RPA+ on HSE06's orbitals run on wurtzite gallium mononitride, migration of the germanium interstitial, q=+2 (remark: this method missed its lab check) finished: migration barrier (within the (0 0 1) plane) = 0.81 eV
HSE06 run on CaO2 (calcium dioxide) in C2/c, no. 15, nitrogen replacing oxygen finished: transition level above valence band (+1/0) = 1.35 eV, transition level below conduction band (+1/0) = 3.96 eV, transition level above valence band (0/-1) = 3.15 eV, transition level below conduction band (0/-1) = 2.15 eV
r2SCAN run on MnAlSi in I4mm, no. 107, (101)-oriented surface, outermost layer a half layer of Si, subsurface Mn finished: work function = 4.69 eV
r²SCAN+rVV10 run on ordered Mg0.25Hg0.75Se in I-42m, no. 121, (101)-oriented surface, outermost layer a half layer of Hg, subsurface Se and Hg, from the bulk band edges finished: ionization potential = 6.16 eV
r2SCAN run on BeSiAsP in Cc, no. 9, (001)-oriented surface, outermost layer a half layer of AsP, subsurface BeSi, from the bulk band edges finished: electron affinity = 4.41 eV
r2SCAN run on Ti3Ge in I-4, no. 82, (101)-oriented surface, outermost layer Ti, subsurface Ti and Ge finished: work function = 3.66 eV
r²SCAN with HSE06 band edges run on stephanite (Ag5SbS4), antimony antisite on the sulfur site, 4a position with (x, y, z) = (0, 0.48, 0.97) finished: unpaired electrons (charge +1) = 0.00, unpaired electrons (charge 0) = 1, unpaired electrons (charge -1) = 0.00
r2SCAN run on AlB2-type tantalum diboride in P6/mmm, no. 191, dilute solid solution of tungsten (remark: it replaces Ta; with a chemical potential of -1.32 eV for the replaced atom) finished: heat of solution from its element = 0.60 eV
r²SCAN+rVV10 run on Sb2Po2S in R-3m finished: calculated layer band gap = 0.62 eV, calculated layer least direct gap = 0.96 eV, calculated layer band gap with spin-orbit coupling = 0.00 eV
r²SCAN+rVV10 run on C9H11Cu2N15 in P-1, no. 2, (011)-oriented surface, outermost layer N (out of HN), subsurface H, H, HN, H (out of HN) and C2H, from the bulk band edges finished: electron affinity = 4.23 eV
HSE06 run on KNaS in Pnma, no. 62, phosphorus replacing sulfur (remark: further charges may be stable) finished: transition level above valence band (+3/0) = 0.68 eV, transition level below conduction band (+3/0) = 2.94 eV, transition level above valence band (0/-1) = 2.05 eV, transition level below conduction band (0/-1) = 1.56 eV
HSE06 run on La2W2O9 in P-1, interstitial O finished: transition level above valence band (+3/+2) = 0.76 eV, transition level below conduction band (+3/+2) = 3.72 eV, transition level above valence band (+2/+1) = 1.23 eV, transition level below conduction band (+2/+1) = 3.26 eV, transition level above valence band (+1/0) = 1.40 eV, transition level below conduction band (+1/0) = 3.08 eV